First-principles data

HSE06 hybrid DFT run on monoclinic Hf2ZrSnSe8 (space group C2/m) finished: calculated Eg = 0.0 eV
HSE06 hybrid DFT run on orthorhombic Sr2CdO3 (space group Immm) finished: calculated Eg = 3.3 eV
GGA-PBEsol run on La2CuAl6Si4 (space group R-3m), (10-11) surface, 10.8 Å film finished: calculated Eg = 0.0 eV
HISS run on orthorhombic RhCu5 (space group Cmmm), (1 0 0) surface, t_film = 3.7 Å finished: calculated Eg = 0.0 eV